Simulation summary

Sr3Co2Au6Sn3 (No. 12) was studied in DFT-PBE, where its mean atomic volume equals 23.4 A^3/atom.
Within DFT-PBE, AgIn (P-6m2) is found to have a density of states within about 0.2 eV of the Fermi energy of 0.283 states/eV per atom and an avg. Fermi velocity vF of 11.37 10⁵ m/s.
Within SevenNet-0 (machine-learned potential), FeMn2CSn (No. 123) is found to have a Hill-averaged shear modulus GH of 50.66 GPa, a Young's modulus (Voigt–Reuss–Hill average) of 139.8 GPa, a C11 of 287.6 GPa, a C12 of 137.8 GPa, a C13 of 137.6 GPa and a C33 of 345.5 GPa.
Within DFT-PBE, Hf3TiO8 (Cmmm) is found to have a mean atomic volume of 10.6 A^3/atom.
Al3GaAs4 (No. 215) ((111) in-plane biaxial strain of +1.5%) was studied in DFT-PBE, where its lattice parameter along the a axis equals 5.788 Å, its crystal density equals 3.859 g/cm3, its ⟨dNN⟩ equals 2.489 Å, its shortest bond length from Ga to its first coordination sphere equals 2.502 Å, its distance from gallium to the furthest atom in its first coordination sphere equals 2.525 Å and its εzz (z normal to the (111) plane) equals -0.708 %.
L12 Ag3In (Pm-3m) was studied in DFT-PBE, where its formation energy from the elements equals -0.04 eV per atom.
RbInS2 (No. 140) was studied in DFT-r2SCAN, where its electron effective mass equals 0.31 m_e.
Within DFT-PBEsol, InGaAl2O6 (No. 146) (+2.4% strain applied along the [0001] axis) (remark: doubtful) is found to have a directionally averaged hole effective mass (harmonic mean) of 1.610 m_e.